First-principles data

Calculations on a single Bi adatom at a B step (with a triangular microfacet) of Pd(111) with PBEsol (remark: the program warned about an electronic state) yield a distance to the nearest Pd atom at the step's foot of 2.69 Å, a Bader charge at the foot of the step of 0.62 e and a magnitude of the Hirshfeld-partitioned spin moment at the step foot of 0.00 μB.